Computed values

## Ba2Sr2As2O [I4/mmm]
SevenNet-0 (machine-learned potential) results
modulus of rigidity (Hill average): 20.49 GPa
Young's modulus (Voigt–Reuss–Hill average): 52.67 GPa
C11: 78.89 GPa
C12: 28.82 GPa
C13: 23.31 GPa
C33: 62.74 GPa

## ScB4N5 [I-4m2]
SCAN results
D(E) averaged from about 0.2 eV below to about 0.2 eV above E_F: 0.082 states/eV per atom

## pyrochlore Lu2Ti2O7 [Fd-3m], +1% uniaxial strain along [001], other dimensions held
PBEsol results
calculated bandgap: 2.6 eV

## SrPb2Bi [P4/mmm], +0.8% biaxial strain in the (110) plane
OFR2 results
remark: doubtful
D(E) averaged from about 0.2 eV below to about 0.2 eV above E_F: 0.575 states/eV per atom

## Hf3TiSn2 [Fmm2], on the lattice of Hf3TiGe2
rev-vdW-DF2 results
remark: doubtful
D(E) averaged from about 0.2 eV below to about 0.2 eV above E_F: 0.313 states/eV per atom

## VP [Pnma]
PBEsol results
remark: doubtful
EPC constant λ: 0.241
conduction-electron mean free path at 300 K: 6.027 nm

## Li2Sn2BrCl5 [P1]
PBEsol results
static dielectric constant ε_0: 19

## FrAgCu2Se2 [C2/m], +2% biaxial strain in the (010) plane, other dimensions held
PBEsol results
minimum optical phonon frequency ω_min at the Γ point (imaginary modes negative): 36.29 1/cm
relative permittivity ε_r (electronic contribution, averaged over directions): 5.266
isotropically averaged refractive index n(λ → ∞): 2.295